Computed values

compound & space group & case & theory & result \\
\hline
ruthenium boride Ru$_2$B$_3$ & P6$_3$/mmc & Se$_\text{B}$ (6-fold site), 1 out of 24 & vdW-DF2 & N(E) within ~0.4 eV of E$_F$ 0.320 states/eV per atom \\
Cs2MoOF5 & I4mm & - & HSE & largest single-site spin moment (m$_{max}$) 0.534 Bohr magnetons \\